DFT results

Si2N• dangling-bond center near the nitrided SiO$_2$/Si(001) interface, 1.9 Å into the amorphous SiO2 from interface 2, total charge -1, reaction: N-H → bare N + H in a nearby bond
functional: HISS
remark: one path at one site in one model; not checked against measurements
energy of the transition state relative to the neutral passivated site alone and an electron at the conduction edge of Si: 3.83 eV